Calculated properties

compound, functional, theoretical electronic band gap [eV], experiment
2H-SiC, PBE, 2.30, "band gap 3.3 eV (2H, 298 K, indirect, approximate)"